[GGA-PBEsol] Ru2NiGe2Si (P3m1), at 12 gigapascals: mean atomic volume = 12.3 A^3/atom
[GGA-PBEsol] Ge3HfO8 (Immm), uniaxially strained by +0.75% along [010] (remark: doubtful): calculated band gap = 1.57 eV
[PBE0@PBE] La2PbS4 (I-42d), biaxial ε∥ = -2.4%, (110) plane: calculated minimum direct energy gap = 4.003 eV
[GGA-PBE] Cs2AuInI6 (P4/mmm): heat of formation = -0.95 eV atom⁻¹